Calculated properties

With HSE06, we obtain for Ag2MgSiTe2S2 in No. 5 an electron effective mass of 0.20 electron masses.

Calculations on In3Ho in No. 221 with r²SCAN yield a formation energy of -0.57 eV per atom.

With rev-vdW-DF2, we obtain for Sn2CuAu8 in No. 71 a density of states within about 0.4 eV of the Fermi level of 0.319 states/eV per atom.

With PBEsol+DMFT, we obtain for a neutral vanadium vacancy in VZr2Hf3N6 in No. 99 (48 atoms/cell) (remark: not the ground state) a largest lasting moment of a d shell in the paramagnet of 2.358 μB and a largest instantaneous moment of a d shell of 2.674 μB.

With r²SCAN, we obtain for Hg replacing Cu (site 1 of 2) in enargite-type Cu3PSe4 (x_Hg = 16.7%) a lattice constant a of 8.097 Å, a lattice constant b of 6.657 Å, a lattice constant c of 6.411 Å, a mean distance from the doped site to its 4 nearest neighbours of 2.713 Å and a change in volume per atom of 5.881 %.

With r²SCAN, we obtain for neutral Ga on the As site (site 3 of 4) in AlGa5N2As4 in No. 156 (48-atom simulation cell, with respect to the elemental phases) (remark: doubtful) a formation energy of 1.50 eV.

Calculations on a neutral Cl interstitial in W6PCl17 in No. 44 (24-atom simulation cell, with respect to the elemental phases) with MS0 (remark: doubtful: it includes the strain energy of another functional's geometry) yield a formation energy of 1.89 eV.

Calculations on P substituting for Se (site 2 of 3) in La3MnGaSe7 in P63 (1 in 28) with r²SCAN (remark: not the ground state) yield a net spin moment of the cell of 19 μB and a largest spin moment on one atom of 4.438 μB.